First-principles data

a-InGaZnO₄, O atom (bonded to 1 In, 1 Ga and 2 Zn; to 1 Ga and 2 Zn without the defect; 2.64 Å from the defect) at an O vacancy holding two H (charge 0; as two H on metals; the missing O was bonded to 3 In and 1 Zn; nearest metals Zn at 1.9 Å, In at 2.2 Å, In at 2.2 Å, In at 2.3 Å and Zn at 3.0 Å); LAK on r²SCAN geometries (remark: such values missed their lab check; a learned potential made the glass); ¹⁷O C_Q -1.49 MHz
amorphous In-Ga-Zn oxide (In:Ga:Zn = 4:2:3), O atom (bonded to 2 In and 2 Zn; 3.34 Å from the defect) at interstitial H (charge +1; as a hydroxyl; nearest metals Zn at 2.3 Å, Zn at 2.4 Å, Zn at 2.4 Å, In at 2.5 Å and Ga at 3.0 Å); DFT (r2SCAN) (remark: such values missed their lab check; a learned potential made the glass; the sign means little, as η is near 1); ¹⁷O C_Q -2.68 MHz; quadrupolar asymmetry 0.95
amorphous oxide of Ga and Zn in the atomic ratio 5:1, O atom (bonded to 2 Ga and 1 Zn; 3.62 Å from the defect) at interstitial H (charge -1; as a hydroxyl; nearest metals Zn at 2.4 Å, Ga at 2.4 Å, Ga at 2.9 Å, Ga at 3.1 Å and Ga at 3.6 Å); LAK on r²SCAN geometries (remark: such values missed their lab check; a learned potential made the glass; metals trap two of the electrons, and in HSE06 such forms are almost never as stable as charge +1; includes a lasting rearrangement of the glass); ¹⁷O C_Q -5.17 MHz
amorphous oxide of In and Ga in the atomic ratio 3:1, O atom (bonded to 2 In and 1 Ga; 2.92 Å from the defect) at an O vacancy holding one H (charge +1; as H on metal; the missing O was bonded to 2 In and 2 Ga; nearest metals Ga at 2.0 Å, In at 2.1 Å, Ga at 2.3 Å, In at 2.7 Å and Ga at 3.3 Å); HSE06 on r²SCAN geometries (remark: such values missed their lab check; a learned potential made the glass); ¹⁷O C_Q 6.17 MHz
amorphous mixed oxide of indium, gallium and zinc in the atomic proportions 2:2:1, O atom (bonded to 1 In and 2 Ga at 1.84 to 2.24 Å), defect-free, melt-quenched sample 8; r²SCAN with semicore states (remark: such values missed their lab check; a learned potential made the glass); ¹⁷O C_Q -4.74 MHz
amorphous oxide of In and Ga in the atomic ratio 1:1, O atom (bonded to 2 In and 1 Ga at 1.83 to 2.13 Å), defect-free, melt-quenched sample 3; r²SCAN with semicore states (remark: such values missed their lab check; a learned potential made the glass); ¹⁷O C_Q 5.40 MHz
amorphous mixed oxide of indium, gallium and zinc in the atomic proportions 1:3:2, O atom (bonded to 3 Ga; 3.89 Å from the defect) at interstitial H (charge -1; as H on metal; nearest metals Zn at 1.7 Å, Zn at 1.7 Å, Ga at 2.8 Å, Ga at 3.0 Å and Ga at 3.4 Å); LAK on r²SCAN geometries (remark: such values missed their lab check; a learned potential made the glass; usually not the lowest form at this charge); ¹⁷O C_Q 5.24 MHz
amorphous mixed oxide of indium, gallium and zinc in the atomic proportions 5:1:6, O atom (bonded to 1 In, 1 Ga and 1 Zn; 3.57 Å from the defect) at interstitial H (charge -1; as H on metal; nearest metals In at 2.1 Å, In at 2.2 Å, In at 2.2 Å, In at 2.9 Å and Zn at 2.9 Å); DFT (r2SCAN) (remark: such values missed their lab check; a learned potential made the glass; usually not the lowest form at this charge); ¹⁷O C_Q 4.00 MHz; quadrupolar asymmetry 0.74
amorphous oxide of In and Ga in the atomic ratio 1:2, O atom (bonded to 1 In and 2 Ga; 2.81 Å from the defect) at an O vacancy holding two H (charge 0; as two H on metals; the missing O was bonded to 4 Ga; nearest metals Ga at 1.6 Å, Ga at 2.1 Å, Ga at 2.3 Å, Ga at 2.3 Å and Ga at 3.2 Å); DFT (r2SCAN) (remark: such values missed their lab check; a learned potential made the glass); ¹⁷O C_Q 5.19 MHz; quadrupolar asymmetry 0.12
amorphous In-Zn oxide (In:Zn = 5:1), O atom (bonded to 4 In at 2.11 to 2.29 Å), defect-free, quenched sample 2; DFT (r2SCAN) (remark: such values missed their lab check; a learned potential made the glass); ¹⁷O C_Q 3.12 MHz; quadrupolar asymmetry 0.74
amorphous mixed oxide of indium, gallium and zinc in the atomic proportions 2:3:1, O atom (bonded to 1 In and 2 Ga; 3.88 Å from the defect) at interstitial H (charge -1; as H on metal; nearest metals In at 1.8 Å, In at 2.1 Å, Ga at 2.9 Å, In at 3.0 Å and Ga at 3.4 Å); HSE06 on r²SCAN geometries (remark: such values missed their lab check; a learned potential made the glass; usually not the lowest form at this charge); ¹⁷O C_Q 6.11 MHz
amorphous In-Ga-Zn oxide (In:Ga:Zn = 1:1:4), O atom (bonded to 1 In and 4 Zn; 3.12 Å from the defect) at an O vacancy holding one H (charge -1; as H on metal; the missing O was bonded to 1 In, 1 Ga and 2 Zn; nearest metals Zn at 1.6 Å, In at 1.6 Å, Zn at 2.1 Å, Zn at 2.4 Å and Ga at 2.9 Å); DFT (r2SCAN) (remark: such values missed their lab check; a learned potential made the glass; it may ionize in a larger cell; metals trap two of the electrons, and in HSE06 such forms are almost never as stable as charge +1); ¹⁷O C_Q -2.50 MHz; quadrupolar asymmetry 0.26
amorphous In2O3, O atom (bonded to 4 In at 2.13 to 2.35 Å) (the higher in coupling of 2 such), defect-free, quenched sample 1; r²SCAN with semicore states (remark: such values missed their lab check; a learned potential made the glass; the sign means little, as η is near 1); ¹⁷O C_Q 2.91 MHz
amorphous mixed oxide of indium, gallium and zinc in the atomic proportions 1:3:6, O atom (bonded to 1 Ga and 2 Zn; 3.25 Å from the defect) at an O vacancy holding one H (charge -1; as H on metal; the missing O was bonded to 1 In and 2 Zn; nearest metals Zn at 1.8 Å, In at 2.1 Å, Zn at 2.8 Å, Zn at 2.8 Å and Zn at 3.0 Å); LAK on r²SCAN geometries (remark: such values missed their lab check; a learned potential made the glass; it may ionize in a larger cell; metals trap two of the electrons, and in HSE06 such forms are almost never as stable as charge +1); ¹⁷O C_Q 4.88 MHz
amorphous mixed oxide of indium, gallium and zinc in the atomic proportions 4:1:1, O atom (bonded to 3 In; 2.69 Å from the defect) at an O vacancy holding one H (charge +1; as H on metal; the missing O was bonded to 2 In and 1 Ga; nearest metals In at 2.0 Å, In at 2.2 Å, Ga at 2.9 Å, In at 3.3 Å and In at 3.9 Å); HSE06 on r²SCAN geometries (remark: such values missed their lab check; a learned potential made the glass; includes a lasting rearrangement of the glass); ¹⁷O C_Q 3.69 MHz
amorphous In-Zn oxide (In:Zn = 1:2), O atom (bonded to 1 In and 2 Zn; 3.59 Å from the defect) at interstitial H (charge -1; as H on metal; nearest metals Zn at 1.6 Å, In at 1.9 Å, Zn at 2.7 Å, Zn at 2.8 Å and Zn at 2.8 Å); HSE06 on r²SCAN geometries (remark: such values missed their lab check; a learned potential made the glass; the structure isn't a minimum in HSE06; usually not the lowest form at this charge; the sign means little, as η is near 1); ¹⁷O C_Q -2.05 MHz
amorphous oxide of Ga and Zn in the atomic ratio 1:5, O atom (bonded to 4 Zn at 1.92 to 2.18 Å), defect-free, melt-quenched sample 2; DFT (r2SCAN) (remark: such values missed their lab check; a learned potential made the glass); ¹⁷O C_Q -1.82 MHz; quadrupolar asymmetry 0.62
amorphous In-Ga-Zn oxide (In:Ga:Zn = 1:1:2), O atom (bonded to 1 In, 1 Ga and 1 Zn; 2.82 Å from the defect) at an O vacancy (charge 0; the missing O was bonded to 2 In and 2 Zn; nearest metals Zn at 1.7 Å, In at 1.7 Å, In at 2.3 Å, Zn at 3.0 Å and Ga at 3.5 Å); DFT (r2SCAN) (remark: such values missed their lab check; a learned potential made the glass; the structure isn't a minimum in HSE06); ¹⁷O C_Q 4.31 MHz; quadrupolar asymmetry 0.23
amorphous mixed oxide of indium, gallium and zinc in the atomic proportions 3:2:1, O atom (bonded to 1 In, 1 Ga and 1 Zn; 3.61 Å from the defect) at interstitial H (charge +1; as a hydroxyl; nearest metals Zn at 2.4 Å, Ga at 2.5 Å, In at 2.6 Å, In at 2.9 Å and Ga at 3.0 Å); HSE06 on r²SCAN geometries (remark: such values missed their lab check; a learned potential made the glass); ¹⁷O C_Q 4.68 MHz
a-Ga₂O₃, O atom (bonded to 3 Ga at 1.82 to 1.95 Å) (the higher in coupling of 2 such), defect-free, melt-quenched sample 2; r²SCAN with semicore states (remark: such values missed their lab check; a learned potential made the glass); ¹⁷O C_Q 5.83 MHz
amorphous In-Ga-Zn oxide (In:Ga:Zn = 2:1:3), O atom (bonded to 2 In and 2 Zn; 2.78 Å from the defect) at an O vacancy (charge 0; the missing O was bonded to 1 In and 2 Zn; nearest metals In at 1.2 Å, Zn at 2.3 Å, Zn at 2.4 Å, In at 3.0 Å and Zn at 3.1 Å); LAK on r²SCAN geometries (remark: such values missed their lab check; a learned potential made the glass; includes a lasting rearrangement of the glass); ¹⁷O C_Q 2.98 MHz
amorphous oxide of In and Zn in the atomic ratio 1:1, O atom (bonded to 2 In and 2 Zn; 2.94 Å from the defect) at an O vacancy (charge 0; the missing O was bonded to 3 In; nearest metals In at 1.8 Å, In at 1.9 Å, In at 2.7 Å, Zn at 3.0 Å and Zn at 3.3 Å); DFT (r2SCAN) (remark: such values missed their lab check; a learned potential made the glass); ¹⁷O C_Q 3.36 MHz; quadrupolar asymmetry 0.18
amorphous mixed oxide of indium, gallium and zinc in the atomic proportions 5:1:3, O atom (bonded to 2 In and 1 Zn; 2.81 Å from the defect) at interstitial H (charge -1; as H on metal; nearest metals In at 2.0 Å, In at 2.0 Å, Zn at 2.4 Å, Zn at 2.8 Å and In at 3.6 Å); HSE06 on r²SCAN geometries (remark: such values missed their lab check; a learned potential made the glass; usually not the lowest form at this charge); ¹⁷O C_Q 6.07 MHz
amorphous In-Ga-Zn oxide (In:Ga:Zn = 3:1:2), O atom (bonded to 2 In and 2 Zn; 3.52 Å from the defect) at interstitial H (charge -1; as H on metal; nearest metals In at 1.8 Å, In at 2.0 Å, In at 2.8 Å, In at 3.0 Å and In at 3.4 Å); LAK on r²SCAN geometries (remark: such values missed their lab check; a learned potential made the glass; usually not the lowest form at this charge; includes a lasting rearrangement of the glass); ¹⁷O C_Q -1.53 MHz
amorphous mixed oxide of indium, gallium and zinc in the atomic proportions 10:1:1, O atom (bonded to 4 In; 2.67 Å from the defect) at an O vacancy holding one H (charge +1; as H on metal; the missing O was bonded to 4 In; nearest metals In at 2.2 Å, In at 2.2 Å, In at 2.3 Å, In at 2.3 Å and In at 3.4 Å); HSE06 on r²SCAN geometries (remark: such values missed their lab check; a learned potential made the glass); ¹⁷O C_Q -1.62 MHz
amorphous In-Zn oxide (In:Zn = 1:3), O atom (neighbours Zn at 1.94 Å (which has 4 O), In at 2.03 Å (5 O), Zn at 2.06 Å (4 O), Zn at 2.09 Å (6 O); 2.53 Å from the defect) at interstitial H (charge -1; as H on metal; nearest metals Zn at 1.7 Å, Zn at 1.7 Å, Zn at 2.9 Å, In at 2.9 Å and Zn at 3.1 Å); DFT (r2SCAN) (remark: such values missed their lab check; a learned potential made the glass; usually not the lowest form at this charge); ¹⁷O C_Q -3.05 MHz; quadrupolar asymmetry 0.78
amorphous mixed oxide of indium, gallium and zinc in the atomic proportions 2:1:2, O atom (bonded to 1 In, 1 Ga and 2 Zn; 3.89 Å from the defect) at an O vacancy (charge 0; the missing O was bonded to 2 Ga and 1 Zn; nearest metals Ga at 1.4 Å, Ga at 1.7 Å, Zn at 2.0 Å, Zn at 3.0 Å and In at 3.2 Å); DFT (r2SCAN) (remark: such values missed their lab check; a learned potential made the glass); ¹⁷O C_Q 3.52 MHz; quadrupolar asymmetry 0.72